Calculated properties

PBEsol+DMFT gives ScMn2 [Fd-3m] a largest lasting magnetic moment of any d shell in the paramagnetic regime of 0.657 μ_B, a max. instantaneous d moment of 2.164 μ_B and a quasiparticle mass enhancement 1/Z of 1.708.
PBEsol+DMFT predicts that MgMnRu4Ga2 [No. 123] (P4/mmm site ordering, fraction of unlike pairs = 33%) has a largest lasting magnetic moment of any d shell in the paramagnetic regime of 2.789 μ_B and a max. instantaneous d moment of 3.131 μ_B.
PBEsol+DMFT predicts that FeCl2F6 [R-3] (on the lattice of OsCl2F6) has a largest lasting magnetic moment of any d shell in the paramagnetic regime of 2.960 μ_B and a max. instantaneous d moment of 3.179 μ_B.
PBEsol+DMFT predicts that RuSn8 [No. 189] has a largest lasting magnetic moment of any d shell in the paramagnetic regime of 0.081 μ_B, a max. instantaneous d moment of 1.443 μ_B and a quasiparticle mass enhancement 1/Z of 1.033.
PBEsol+DMFT predicts that MnIrCoSn [No. 216] has a largest lasting magnetic moment of any d shell in the paramagnetic regime of 3.773 μ_B and a max. instantaneous d moment of 3.897 μ_B.
PBEsol+DMFT gives MgTi4Co5 [P4/mmm] a largest lasting magnetic moment of any d shell in the paramagnetic regime of 0.414 μ_B, a max. instantaneous d moment of 1.624 μ_B and a quasiparticle mass enhancement 1/Z of 1.532.
PBEsol+DMFT gives VHg [No. 221] (remark: not the ground state) a largest lasting magnetic moment of any d shell in the paramagnetic regime of 3.158 μ_B and a max. instantaneous d moment of 3.433 μ_B.
PBEsol+DMFT predicts that HfMo2Si2C5 [No. 156] has a largest lasting magnetic moment of any d shell in the paramagnetic regime of 0.062 μ_B, a max. instantaneous d moment of 1.720 μ_B and a quasiparticle mass enhancement 1/Z of 1.058.
PBEsol+DMFT predicts that NaMnAs2 [I4/mmm] (at 1.5 GPa) has a largest lasting magnetic moment of any d shell in the paramagnetic regime of 2.549 μ_B and a max. instantaneous d moment of 3.037 μ_B.
PBEsol+DMFT predicts that Pd3Sn7 [No. 229] has a largest lasting magnetic moment of any d shell in the paramagnetic regime of 0.004 μ_B, a max. instantaneous d moment of 0.717 μ_B and a quasiparticle mass enhancement 1/Z of 1.007.
PBEsol+DMFT gives Ta2Mn [No. 139] a largest lasting magnetic moment of any d shell in the paramagnetic regime of 0.098 μ_B, a max. instantaneous d moment of 1.788 μ_B and a quasiparticle mass enhancement 1/Z of 1.126.
PBEsol+DMFT predicts that MnFe2Ni [No. 123] has a largest lasting magnetic moment of any d shell in the paramagnetic regime of 1.099 μ_B, a max. instantaneous d moment of 2.172 μ_B and a quasiparticle mass enhancement 1/Z of 2.323.